Within BEEF-vdW, trigonal NiSbTe [P3m1] (remark: without LO-TO splitting) is found to have a highest Γ-point phonon frequency of 209 cm⁻¹.
Within HSE12, orthorhombic TaWMo [Amm2] is found to have an atomic volume of 16.2 Å³ per atom.
Within DFT-r2SCAN, tetragonal LuSb2O4Cl [P4/mmm] (remark: without LO-TO splitting) is found to have a highest Γ-point phonon frequency of 574 cm⁻¹.
Within BLYP, HfZrPtTe6 [Cm] (remark: doubtful: it includes the strain energy of another functional's geometry) is found to have a ΔHf of -0.60 eV per atom.